DFT results

HSE06-D3(BJ)//r2SCAN+rVV10 run on α-SiO2 (cristobalite) (101) with 4.9 surface Si-CH3 moieties per nm², etch step (*O)3Si(CH3) + HF(g) + H2O(g) → (*O)3SiF + CH4(g) + H2O(g) (HF replacing CH3, with H2O as the proton's relay), supercell cross-section 1.63 nm² (remark: r2SCAN+rVV10 missed its lab check on barriers) finished: activation barrier relative to the adsorbed reactants = 2.18 eV, transition-state energy relative to the separated reactants = 1.32 eV, backward barrier from the surface-bound products = 3.22 eV